compound & space group & case & method & remark & formation enthalpy [eV] \\
\hline
Zn$_2$SSe & P3m1, no. 156 & neutral Zn-site vacancy (V$_{\mathrm{Zn}}$) (site 2 of 6), vs. pure elements, 36 atoms/cell & DFT-LDA & doubtful: it includes the strain energy of another functional's geometry & 4.14 \\